Simulation summary

rev-vdW-DF2 gives CO$_2$* dissociation to CO* + O* at the (111) surface of rhodium an O-C bond length in the transition state (breaking bond) of 1.78 Å, a modulus of the imaginary harmonic frequency of the transition structure on a rigid slab of 445 cm^-1, a net adsorbate charge at the transition state from Bader analysis of -0.72 e and a ZPE correction to E$_a$,fwd of -0.06 eV.
rev-vdW-DF2 gives OCHNCHO* dissociation to CHNCHO* + O* at the (111) surface of copper an O-C bond length in the transition state (breaking bond) of 2.03 Å, a modulus of the imaginary harmonic frequency of the transition structure on a rigid slab of 238 cm^-1, a net adsorbate charge at the transition state from Bader analysis of -1.27 e and a ZPE correction to E$_a$,fwd of -0.11 eV.